Calculated properties

Task: estimate the vdW-DF3-opt2 result for γ-Sn3N4.
Answer: formation energy 0.1 eV/atom

Task: estimate the optB88-vdW result for the Mn-Pd compound MnPd in Pm-3m.
Answer: formation energy -0.3 eV/atom

Q: What does r2SCAN give for thallium cadmium iodide (Tl4CdI6) in P4/mnc?
A: The formation energy is -0.8 eV/atom.

Q: What does vdW-DF-cx give for Ni2SiO4 in Fd-3m?
A: The formation energy is -1.6 eV/atom.
In the lab, it shows a formation enthalpy of -328 kcal/mol, or -2.03 eV/atom (spinel, 298 K).

Q: What does revTPSS give for C15 Pt2Ho?
A: The formation energy is -1.1 eV/atom.

Task: estimate the HSE06 result for strontium cadmium antimonide (SrCd2Sb2) in P-3m1.
Answer: formation energy -0.6 eV/atom

Q: What does HSE06+D3 give for SiS2-type BeCl2?
A: The formation energy is -1.6 eV/atom.
As measured, it has a formation enthalpy of -494 kJ/mol (SiS2 type).

Q: What does r2SCAN0 give for LiI in Fm-3m?
A: The formation energy is -1.4 eV/atom.
In the lab, LiI (Fm-3m) shows a formation enthalpy of -270.3 kJ/mol (cubic, 298 K).

Q: What does MS2 give for orpiment (As2S3) in P21/c?
A: The formation energy is -0.2 eV/atom.
Measurements on it find a formation enthalpy of -91.6 kJ/mol (orpiment, 298.15 K).

Task: estimate the HSE06 result for strontium aluminum niobium oxide (Sr2AlNbO6) in Fm-3m.
Answer: formation energy -3.1 eV/atom

Task: estimate the vdW-DF-cx result for strontium tantalum oxide (SrTa2O6) in Pnma.
Answer: formation energy -3.1 eV/atom

Q: What does HSE06 give for titanium gallium nitride (Ti2GaN) in P63/mmc?
A: The formation energy is -1.3 eV/atom.